First-principles data

| formula | symmetry | theory | result |
|---|---|---|---|
| BaCa3Te4 | P63/mmc | r2SCAN+rVV10 | hole effective mass in the ab plane 0.94 mₑ; hole effective mass along c 0.21 mₑ |
| RbHSeO₄ (rubidium hydrogen selenate) | P2₁2₁2₁ | r2SCAN meta-GGA | average Bader volume of Rb 26.6 Å³; average Bader volume of H 1.3 Å³; average Bader volume of Se 8.8 Å³; average Bader volume of O 18.1 Å³ |